r2SCAN gives NbCr3Al2C2 (P3m1) (-1% isotropic strain within the (0001) plane) (remark: doubtful: the average over energy may be far from the value at the Fermi level itself, and can even change the other way) a N(E) within ~0.2 eV of EF of 0.633 states/eV per atom.
MACE-MPA-0 (machine-learned potential) gives TiPt2Al (P4/mmm) an isotropic shear modulus μ (Hill approximation) of 76.70 GPa, a Hill Young's modulus EH of 204.2 GPa, an elastic constant C11 of 248.6 GPa, an elastic constant C12 of 162.0 GPa, an elastic constant C13 of 167.8 GPa and an elastic constant C33 of 338.9 GPa.